Computed values

[scalar-relativistic r2SCAN] isolated neutral Ta–Pt diatomic system, lowest electronic state found, unrestricted calculation: number of unpaired electrons (n_α − n_β) at r = 0.45 Å = 3, number of unpaired electrons (n_α − n_β) at r = 0.5 Å = 1, number of unpaired electrons (n_α − n_β) at r = 0.6 Å = 1, number of unpaired electrons (n_α − n_β) at r = 0.7 Å = 1, number of unpaired electrons (n_α − n_β) at r = 0.8 Å = 3, number of unpaired electrons (n_α − n_β) at r = 0.9 Å = 3
[LAK on r2SCAN geometries] amorphous InGaZnO4 (cooled at 3 K/ps), O atom (bonded to 3 Ga at 1.84 to 1.89 Å), defect-free, quenched sample 7 (remark: such values missed their lab check; a learned potential made the glass): electric quadrupole coupling constant C_Q of the O-17 nucleus = 4.71 MHz
[PBEsol + non-self-consistent spin-orbit coupling] Pt in Fm-3m, free-standing 4.98 nm thick (111) film, 22 atomic layers, 300 K, current along [10-1] (remark: not checked against measurements): ballistic conductance divided by width (G_b/W) = 100 G₀/nm, ballistic conductance normalised to cross-sectional area = 1.56 ×10¹⁵ S/m², per-area ballistic conductance ratio (G/A)/(G/A)_bulk = 0.887, conductivity relative to bulk at the same constant relaxation time = 0.758
[r2SCAN+rVV10] bare Ru(0001), reaction MoO2Cl2 → MoO2Cl* + Cl* at a full inhibitor layer of acetic acid (bound by AcOH → C2H3O2* + ½ H2; 7.6 per nm²), less one molecule per cell,, 1.57 nm² cell (remark: not checked against measurements; from a constrained structure, not a true saddle; the top may be a constrained point on the way into the layer): E_TS relative to the separated reactants = -0.56 eV